DFT results

Compound  System  Method  Remark  Result
vacuum-separated Hf<sub>0.5</sub>Zr<sub>0.5</sub>O<sub>2</sub> (001) slab containing 6 cation planes and constructed from the non-centrosymmetric orthorhombic structure (space group Pca2_1)  polar axis c, Hf and Zr in alternate planes, at -1.5% biaxial strain, with 1 × (OH⁻ added on the positive face and H⁺ added on the negative face) per 26 Å² cell  r2SCAN+rVV10  not checked against measurements  mean bond distance from O to its 2 nearest-neighbor cations at the surface the polarization points away from 2.00 Å; mean QTAIM charge of O coordinated by 2 cations at the negative-polarization surface -1.24 e; mean bond distance from O to its 3 nearest-neighbor cations at the surface the polarization points away from 2.15 Å; mean QTAIM charge of O coordinated by 3 cations at the negative-polarization surface -1.35 e; mean metal–OH distance for OH bonded to 2 metal atoms at the negative polar face 2.18 Å; mean atoms-in-molecules (AIM) charge of OH shared by 2 cations on the negatively poled face -0.68 e
freestanding ZrO<sub>2</sub> membrane with (100) faces and 8 cation layers, derived from the tetragonal P42/nmc polymorph  atomic oxygen chemisorbed as peroxide, 1 per side in each 37 Å² surface cell, axes of the 3.6 × 3.6 × 5.2 Å cell  r2SCAN+rVV10  not checked against measurements; it may have no barrier to the lower form; only metastable  average bond length d<sub>avg</sub> of surface O coordinated to 2 metal atoms 2.00 Å; average q<sub>Bader</sub> of surface O bound to 2 cations -1.25 e; average bond length d<sub>avg</sub> of surface O coordinated to 3 metal atoms 2.12 Å; average q<sub>Bader</sub> of surface O bound to 3 cations -1.31 e; mean bond length of peroxide O bound to 2 cations (at the surface) 2.22 Å; mean Bader charge of peroxide O bound to 2 cations (at the surface) -0.68 e
a free-standing (001) film of 4 cation layers cut from polar orthorhombic (Pca21) HfO2  polar axis c, with 2 H2O taken up on each face and 1 × (H⁺ taken off on the positive face and H⁺ added on the negative face) per 26 Å² cell  r2SCAN+rVV10  not checked against measurements  average bond length of 2-fold coordinated O at the positive polar surface 2.01 Å; mean Bader charge of 2-coordinate oxygen at the positively polarised face -1.30 e; ⟨d(M–OH)⟩ for μ_2-OH on the P+ face 2.16 Å; average Bader charge of OH coordinated to 2 cations on the positively polarized surface -0.68 e
a free-standing (210) film of 4 cation layers cut from brookite (Pbca) TiO2  indexed on a 9.2 × 5.4 × 5.1 Å cell, bare  r2SCAN+rVV10  not checked against measurements  average bond length d<sub>avg</sub> of surface O coordinated to 2 metal atoms 1.83 Å; average q<sub>Bader</sub> of surface O bound to 2 cations -1.03 e; average bond length d<sub>avg</sub> of surface O coordinated to 3 metal atoms 1.96 Å; average q<sub>Bader</sub> of surface O bound to 3 cations -1.21 e